Calculated properties

Calculations on an O-on-P substitution (OP) in HgP$_2$ (mercury phosphide) (Pna2$_1$) (site 4a at 0.01 0.73 0.15) with DD-RSH-CAM yield a transition level above valence band (+1/-1) of 1.16 eV and a transition level below conduction band (+1/-1) of 0.72 eV.
Calculations on V at infinite dilution in Co2Si-type Ni$_2$Ge with r²SCAN (remark: it replaces Ni) yield a heat of solution at saturation of 0.58 eV, a change of volume of 4.7 Å³ per solute atom and a solute moment of 1.6 μB.
With r2SCAN with HSE06 band edges, we obtain for a N interstitial ($\mathrm{N_{i}}$) in CaMg$_2$N$_2$ (calcium magnesium nitride) (P$\bar{3}$m1) (in the growth that favours it most) a formation energy with Fermi level at valence band top (charge -3) of 11.43 eV.
With HSE, we obtain for the monoclinic MoMnSr$_2$O$_6$(010) surface (O termination above O, from the bulk band edges) an electron affinity of 3.59 eV.
With r²SCAN, we obtain for the intermetallic EuPdTl$_2$(001) surface (Cmcm) (Tl termination above EuPd) a surface energy of 0.75 J/m².
Calculations on the (001) surface of Ag2CuAsS4 (I-4) (ending in Ag (out of AgCu) over 2 S, from the bulk band edges) with r²SCAN yield an electron affinity of 4.52 eV.
With r²SCAN, we obtain for the intermetallic Ba$_4$Ag$_3$Ga(001) surface (Pmm2) (Ba termination above Ag) a mean surface energy of 0.30 J/m² and a mean tensile surface stress averaged over directions of 0.5 N/m.
Calculations on a S-on-F substitution (SF) in RhF$_3$ (rhodium fluoride) (R$\bar{3}$c) (in the growth that favours it most) with r2SCAN with HSE06 band edges yield a formation energy with Fermi level in mid gap of 1.23 eV.
With r2SCAN+U, we obtain for a (010) slab of manganese tungstate (MnWO4) (#13) (outermost layer 2 O, subsurface Mn) an outer atoms move out from slab middle (O) of 0.01 Å.
With r²SCAN, we obtain for S at infinite dilution in B27 TiSi (remark: it replaces Si; with a chemical potential of -0.59 eV for the replaced atom) a heat of solution from its element of -0.37 eV.
With r²SCAN, we obtain for the (101) surface of BaMn2Sn2 (I4/mmm) (ending in Sn over Mn) a moment within spheres of topmost atoms (Mn) of 4.04 μB.
With r²SCAN, we obtain for the (113) surface of Mg9InBi2 (P4/mmm) (ending in Mg9InBi2 over Mg9InBi2) a work function of 3.68 eV.
Calculations on a Cd antisite on the S site (CdS) in MgCd$_4$S$_5$ (magnesium cadmium sulfide) (R3m) (site 3a at 0 0 0.15, in the growth that favours it most) with r2SCAN+rVV10 with HSE06 band edges yield a formation energy with Fermi level at valence band top (charge +2) of -0.76 eV.
With r²SCAN, we obtain for the O3-TiNaS$_2$(0001) surface (R$\bar{3}$m) (half a plane of Na termination above S) a surface energy of 0.74 J/m².
Calculations on the (111) surface of C15 ScAl2 (Fd-3m) (ending in Sc over Al and, on the other side, ending in 3 Al over Sc) with r²SCAN yield a mean surface energy of 1.43 J/m² and a mean tensile surface stress averaged over directions of 1.5 N/m.
With r2SCAN+rVV10, we obtain for a neutral I vacancy (VI) in HIO$_3$ (P2$_1$2$_1$2$_1$) (I-rich) a formation energy of 3.25 eV.